Si at the Σ7 (321)[-111] symmetric tilt grain boundary in bcc W (one solute atom per 0.94 nm²) was studied in PBEsol (remark: only its sign in r2SCAN was checked against measurements), where its Rice-Wang change in the work of separation per solute atom (negative if embrittling) (solute left where the cleavage finds it) equals -0.18 eV.

interstitial B at the Σ5 (310)[001] symmetric tilt grain boundary in fluorite NiSi2 (one solute atom per 0.92 nm²) was studied in PBEsol (remark: not checked against measurements; on the faces it's nearly two separate defects; the fracture surfaces are metastable; the cut leaves faces that lie above the crystal's plain ones), where its Rice-Wang change in the work of separation per solute atom (negative if embrittling) (solute left where the cleavage finds it) equals 0.06 eV.

an B interstitial at the metastable configuration of the coincidence-lattice interface between Al-terminated θ-CuAl2(001) and Ta-terminated WC-type TaN(0001) (1.08 nm² of interface per solute atom, surface cell ratio 3:15, relative rotation 15°, residual TaN strain 0.1% / -3.7%) was studied in PBEsol (remark: the same calculation in r2SCAN missed its lab check; an idealized interface, with no sites tried inside the TaN; the clean interface may be only metastable; the fracture surfaces are metastable; the conductor would break within itself first), where its Rice-Wang change in the work of separation per solute atom (negative if embrittling) (solute on the CuAl2 fracture surface) equals 0.52 eV.

Within PBEsol, Si at a Hf site in the (110) twin boundary of the monoclinic HfO2 polymorph (charge 0e, solute coverage 1/1.15 nm⁻²) (remark: not checked against measurements; the cut leaves faces that lie above the crystal's plain ones) is found to have a Rice-Wang change in the work of separation per solute atom (negative if embrittling) (solute at its most stable site on either fracture surface) of -0.88 eV.

In impurity at the bcc-Mo Σ13(510)[001] STGB (solute coverage of one atom per 0.76 nm²) was studied in PBEsol (remark: only its sign in r2SCAN was checked against measurements), where its Rice-Wang change in the work of separation per solute atom (negative if embrittling) (solute at its most stable site on either fracture surface) equals -1.52 eV.

Within PBEsol, Mg substituting for Al at the (211) twin boundary in θ-CuAl2 (solute coverage of one atom per 0.74 nm²) (remark: not checked against measurements) is found to have a Rice-Wang change in the work of separation per solute atom (negative if embrittling) (solute left where the cleavage finds it) of -0.13 eV.

Within r2SCAN, Sc-site Mn at the Σ11 (113) symmetric grain boundary ([1-10] tilt axis) of L12-type Al3Sc (solute coverage of one atom per 1.11 nm²) (remark: not checked against measurements) is found to have a Rice-Wang change in the work of separation per solute atom (negative if embrittling) (solute at its most stable site on either fracture surface) of -0.04 eV, a change in the work of separation per area (solute at its most stable site on either fracture surface) of -0.01 J/m² and a free-surface segregation energy from a substitutional site in bulk Al3Sc (negative if bound) (solute at its most stable site on either fracture surface) of -0.69 eV.

interfacial Pd in the Mo(110)/Ti-TiN(111) coincidence interface (Ti-terminated TiN) (0.98 nm² of interface per solute atom, surface cell ratio 14:13, relative rotation 0.8°, residual TiN strain 0.2% / -2.7%) was studied in r2SCAN (remark: this method missed its lab check; an idealized interface, with no sites tried inside the TiN), where its Rice-Wang change in the work of separation per solute atom (negative if embrittling) (solute on the Mo fracture surface) equals -0.53 eV and its change in the work of separation per area (solute on the Mo fracture surface) equals -0.09 J/m².